DFT results

Calculations on NaCdBi [F-43m] with MACE-MPA-0 (machine-learned potential) yield a Hill shear modulus of 10.02 GPa, a Hill Young's modulus EH of 26.64 GPa, an elastic modulus C11 of 38.42 GPa, an elastic modulus C12 of 19.70 GPa, an elastic modulus C44 of 10.49 GPa and a ν (Hill average) of 0.329.

With PET-OMAD-S (machine-learned potential), we obtain for monoclinic ordered AgAlS0.5TeSe0.5 [C2] a Hill shear modulus of 16.82 GPa, a Hill Young's modulus EH of 44.44 GPa, a frequency of the highest optical mode at Γ in the computed cell of 390.8 cm⁻¹, an energy relative to the composition-weighted average of Ag2Al2STe3 and Ag2Al2SSe3 in their C2 forms of 10.45 meV per atom, a ν (Hill average) of 0.321 and an aggregate compressional wave velocity VP of 3.523 km s⁻¹.

Calculations on tetragonal CdAgPO4 [I-4] with GGA-PBEsol yield a Hill shear modulus of 9.41 GPa, a Hill Young's modulus EH of 26.92 GPa, an elastic modulus C11 of 93.32 GPa, an elastic modulus C12 of 77.91 GPa and an elastic modulus C13 of 64.22 GPa.

Calculations on tetragonal Cu2NiTa [P4mm] with MACE-MPA-0 (machine-learned potential) (remark: doubtful: it relaxed to a cell whose proportions differ from the given one's by over 8%) yield a Hill shear modulus of 43.13 GPa, a Hill Young's modulus EH of 117.7 GPa, an elastic modulus C11 of 190.0 GPa, an elastic modulus C12 of 102.0 GPa, an elastic modulus C13 of 139.4 GPa and an elastic modulus C33 of 168.5 GPa.

Calculations on TaNbW2Mo8 [P-1] with PET-OMAD-S (machine-learned potential) yield a Hill shear modulus of 91.87 GPa, a Hill Young's modulus EH of 245.6 GPa, a frequency of the highest optical mode at Γ in the computed cell of 261.2 cm⁻¹, an energy relative to the composition-weighted average of NbWMo4 and TaWMo4 in their C2/m forms of 0.434 meV per atom, a ν (Hill average) of 0.337 and an aggregate compressional wave velocity VP of 5.486 km s⁻¹.

With PET-MAD-S 1.6 (machine-learned potential), we obtain for tetragonal ordered Cs0.5Rb0.5SrBi [P4mm] a Hill shear modulus of 8.42 GPa, a Hill Young's modulus EH of 20.90 GPa, an elastic modulus C11 of 31.61 GPa, an elastic modulus C12 of 1.20 GPa, an elastic modulus C13 of 8.14 GPa and an elastic modulus C33 of 22.62 GPa.

Calculations on trigonal V2CN [P3m1] with PET-MAD-S 1.6 (machine-learned potential) yield a Hill shear modulus of 140.9 GPa, a Hill Young's modulus EH of 359.0 GPa, an elastic modulus C11 of 440.8 GPa, an elastic modulus C12 of 157.2 GPa, an elastic modulus C13 of 191.6 GPa and an elastic modulus C33 of 416.7 GPa.

Calculations on monoclinic ordered In0.25Al0.5Ga0.25P0.25Sb0.75 [Cm] with PET-OMat-S (machine-learned potential) yield a Hill shear modulus of 27.29 GPa, a Hill Young's modulus EH of 69.18 GPa, a frequency of the highest optical mode at Γ in the computed cell of 347.6 cm⁻¹, an energy relative to the composition-weighted average of InGa3PSb3 and InAl3PSb3 in their R3m forms of 0.694 meV per atom, a ν (Hill average) of 0.267 and an empirical-model Hv of 4.121 GPa.

With GGA-PBEsol, we obtain for Mg2HgZnTe2S2 [Fmm2] a Hill shear modulus of 16.57 GPa, a Hill Young's modulus EH of 44.58 GPa, a frequency of the highest optical mode at Γ in the computed cell of 335.8 cm⁻¹, an energy relative to the composition-weighted average of Mg2HgZnS4 and Mg2HgZnTe4 in their I-42m forms of 37.93 meV per atom, a ν (Hill average) of 0.345 and an aggregate compressional wave velocity VP of 3.783 km s⁻¹.

Calculations on hexagonal MgBaSe2 [P63/mmc] with SG4 yield a Hill shear modulus of 24.27 GPa, a Hill Young's modulus EH of 62.56 GPa, an elastic modulus C11 of 74.00 GPa, an elastic modulus C12 of 36.18 GPa and an elastic modulus C13 of 32.29 GPa.

With GGA-PBEsol, we obtain for Zn2PbSeS3 [Cm] a Hill shear modulus of 20.24 GPa, a Hill Young's modulus EH of 50.99 GPa, a ν (Hill average) of 0.259, an aggregate compressional wave velocity VP of 3.432 km s⁻¹ and a transverse sound velocity vt of the polycrystalline aggregate of 1.956 km s⁻¹.

Calculations on orthorhombic GaIn2Sb3 [Cmc21] with PET-MAD-S 1.6 (machine-learned potential) yield a Hill shear modulus of 22.65 GPa, a Hill Young's modulus EH of 57.99 GPa, a ν (Hill average) of 0.280, an empirical-model Hv of 3.420 GPa, an aggregate compressional wave velocity VP of 3.643 km s⁻¹ and a transverse sound velocity vt of the polycrystalline aggregate of 2.013 km s⁻¹.

Calculations on In5N3As2 [R-3m] with PET-OMat-S (machine-learned potential) yield a Hill shear modulus of 33.55 GPa, a Hill Young's modulus EH of 90.18 GPa, an elastic modulus C11 of 133.3 GPa, an elastic modulus C12 of 90.66 GPa, an elastic modulus C13 of 68.47 GPa and an elastic modulus C33 of 146.2 GPa.

Calculations on trigonal CaSr2O3 [P-3m1] with PET-OMAD-S (machine-learned potential) yield a Hill shear modulus of 60.31 GPa, a Hill Young's modulus EH of 149.4 GPa, an elastic modulus C11 of 172.7 GPa, an elastic modulus C12 of 56.67 GPa, an elastic modulus C13 of 57.02 GPa and an elastic modulus C33 of 171.6 GPa.

With PET-OMat-S (machine-learned potential), we obtain for tetragonal Zn3IrLa4 [P4/mmm] a Hill shear modulus of 18.27 GPa, a Hill Young's modulus EH of 49.36 GPa, an elastic modulus C11 of 86.07 GPa, an elastic modulus C12 of 38.33 GPa, an elastic modulus C13 of 43.38 GPa and an elastic modulus C33 of 74.71 GPa.

Calculations on hexagonal Zn6ZrY [P-6m2] with MACE-MPA-0 (machine-learned potential) yield a Hill shear modulus of 30.66 GPa, a Hill Young's modulus EH of 80.96 GPa, an elastic modulus C11 of 101.2 GPa, an elastic modulus C12 of 63.28 GPa, an elastic modulus C13 of 49.97 GPa and an elastic modulus C33 of 152.2 GPa.

Calculations on BaSn2Te3 [P-3m1] with PET-OMat-S (machine-learned potential) yield a Hill shear modulus of 19.57 GPa, a Hill Young's modulus EH of 49.41 GPa, an elastic modulus C11 of 58.25 GPa, an elastic modulus C12 of 16.46 GPa, an elastic modulus C13 of 27.69 GPa and an elastic modulus C33 of 52.12 GPa.

With PET-OMat-S (machine-learned potential), we obtain for KBaTi2O6 [Fm-3m] a Hill shear modulus of 91.97 GPa, a Hill Young's modulus EH of 228.6 GPa, an elastic modulus C11 of 277.0 GPa, an elastic modulus C12 of 83.83 GPa, an elastic modulus C44 of 89.03 GPa and a ν (Hill average) of 0.243.

With MACE-MPA-0 (machine-learned potential), we obtain for monoclinic Ba2Sb2Se5 [P21/c] a Hill shear modulus of 10.36 GPa, a Hill Young's modulus EH of 26.73 GPa, a ν (Hill average) of 0.290, an aggregate compressional wave velocity VP of 2.649 km s⁻¹, a transverse sound velocity vt of the polycrystalline aggregate of 1.441 km s⁻¹ and a ΘD (elastic) of 148.1 K.

Calculations on cubic Ac4Se3SCl4 [P-43m] with GGA-PBEsol yield a Hill shear modulus of 20.46 GPa, a Hill Young's modulus EH of 54.70 GPa, a frequency of the highest optical mode at Γ in the computed cell of 223.1 cm⁻¹, an energy relative to the composition-weighted average of AcSCl and AcSeCl in their F-43m forms of 1.956 meV per atom, a ν (Hill average) of 0.337 and an aggregate compressional wave velocity VP of 3.678 km s⁻¹.

Calculations on tetragonal Zn4Pt6MoNb [I4/mmm] with PET-MAD-S 1.6 (machine-learned potential) yield a Hill shear modulus of 74.74 GPa, a Hill Young's modulus EH of 197.1 GPa, a frequency of the highest optical mode at Γ in the computed cell of 219.0 cm⁻¹, an energy relative to the composition-weighted average of MoPt3Zn2 and NbPt3Zn2 in their P4/mmm forms of -5.901 meV per atom, a ν (Hill average) of 0.319 and an aggregate compressional wave velocity VP of 4.293 km s⁻¹.

Calculations on tetragonal HgAg2SiS4 [I-42m] with PET-OMat-S (machine-learned potential) yield a Hill shear modulus of 18.84 GPa, a Hill Young's modulus EH of 50.74 GPa, an elastic modulus C11 of 70.58 GPa, an elastic modulus C12 of 47.72 GPa, an elastic modulus C13 of 46.59 GPa and an elastic modulus C33 of 72.99 GPa.

With SevenNet-l3i5 (machine-learned potential), we obtain for rhombohedral IrCo3Sc2 [R-3m] a Hill shear modulus of 45.77 GPa, a Hill Young's modulus EH of 125.0 GPa, an elastic modulus C11 of 243.5 GPa, an elastic modulus C12 of 132.6 GPa, an elastic modulus C13 of 113.5 GPa and an elastic modulus C33 of 203.7 GPa.

Calculations on monoclinic HgCP2 [P21/c] with rVV10 yield a Hill shear modulus of 6.26 GPa, a Hill Young's modulus EH of 16.63 GPa, a frequency of the highest optical mode at Γ in the computed cell of 1305 cm⁻¹ and a ν (Hill average) of 0.329.

Calculations on cubic BiTaK2O6 [Fm-3m] with GGA-PBEsol yield a Hill shear modulus of 101.4 GPa, a Hill Young's modulus EH of 248.8 GPa, a ν (Hill average) of 0.227, an aggregate compressional wave velocity VP of 6.436 km s⁻¹ and a transverse sound velocity vt of the polycrystalline aggregate of 3.823 km s⁻¹.

Calculations on hexagonal CaCsCO3F [P-6m2] with GGA-PBEsol yield a Hill shear modulus of 20.62 GPa, a Hill Young's modulus EH of 54.78 GPa, an elastic modulus C11 of 82.03 GPa, an elastic modulus C12 of 35.83 GPa and an elastic modulus C13 of 39.26 GPa.

With PET-OMat-S (machine-learned potential), we obtain for orthorhombic PdHf2Si2 [Immm] a Hill shear modulus of 83.66 GPa, a Hill Young's modulus EH of 212.2 GPa, a ν (Hill average) of 0.268, an aggregate compressional wave velocity VP of 5.059 km s⁻¹, a transverse sound velocity vt of the polycrystalline aggregate of 2.846 km s⁻¹ and a ΘD (elastic) of 368.8 K.

With PET-OMAD-S (machine-learned potential), we obtain for rhombohedral Ga5InBSb7 [R3m] a Hill shear modulus of 24.80 GPa, a Hill Young's modulus EH of 63.95 GPa, an elastic modulus C11 of 85.44 GPa, an elastic modulus C12 of 32.67 GPa, an elastic modulus C13 of 28.96 GPa and an elastic modulus C33 of 104.9 GPa.

Calculations on rhombohedral ordered SnS0.8Te0.2 [R-3m] with GGA-PBEsol yield a Hill shear modulus of 32.24 GPa, a Hill Young's modulus EH of 81.57 GPa, an elastic modulus C11 of 100.1 GPa, an elastic modulus C12 of 31.34 GPa, an elastic modulus C13 of 44.67 GPa and an elastic modulus C33 of 79.28 GPa.

Calculations on tetragonal Ru3Ti2Nb [P4/mmm] with PET-OMAD-S (machine-learned potential) yield a Hill shear modulus of 86.61 GPa, a Hill Young's modulus EH of 229.3 GPa, an elastic modulus C11 of 342.9 GPa, an elastic modulus C12 of 124.2 GPa, an elastic modulus C13 of 171.2 GPa and an elastic modulus C33 of 339.0 GPa.

With DFT-LDA, we obtain for monoclinic ordered In0.25Ga0.5Al0.25Sb0.5As0.5 [Cm] a Hill shear modulus of 34.11 GPa, a Hill Young's modulus EH of 86.09 GPa, a ν (Hill average) of 0.262, an empirical-model Hv of 5.151 GPa and an aggregate compressional wave velocity VP of 4.458 km s⁻¹.

Calculations on tetragonal Ta2SiP [P4mm] with PET-OMat-S (machine-learned potential) yield a Hill shear modulus of 72.91 GPa, a Hill Young's modulus EH of 190.4 GPa, an elastic modulus C11 of 234.6 GPa, an elastic modulus C12 of 101.0 GPa, an elastic modulus C13 of 136.8 GPa and an elastic modulus C33 of 268.4 GPa.